YMnNiSi2 (space group P4/nmm, #129) was studied in r2SCAN, where its energy lowering from the most stable collinear to a spiral spin structure equals 0.0 meV per magnetic atom, its spin-spiral rotation angle per unit length equals 0 ° per nm and its spin-spiral turn angle between the closest neighbors that turn, measured from collinear alignment equals 0.00 °. Within r2SCAN, La3Co2C3 (space group I4/mmm, #139) is found to have a largest site-resolved magnetic moment of 1.55 μ_B, a saturation magnetization of 0.00 T, an abs(P(EF)) of 0.00 % and an energetic preference for ferromagnetism over the lowest-lying alternative ordering of -137 meV per magnetic atom. Within r2SCAN, Co7Ge2 (space group Im-3m) is found to have a formation enthalpy of 0.02 eV/atom. Within r2SCAN, LaYGa2O6 (space group C2) is found to have a formation enthalpy of -2.99 eV/atom. Within r²SCAN+U, Y2NiSiO6 (space group Pna21, #33) is found to have a volume of 12.2 Å^3/atom. Nd2ZrVO6 (space group P21/c) was studied in HSE06 (remark: 4f levels left out), where its calculated Eg^dir equals 2.38 eV. Within r2SCAN, Y5Ni2 (space group C2/c, #15) is found to have a volume of 25.7 Å^3/atom. Within r2SCAN, MnSb2 (space group Pa-3, #205) is found to have a formation enthalpy of -0.08 eV/atom.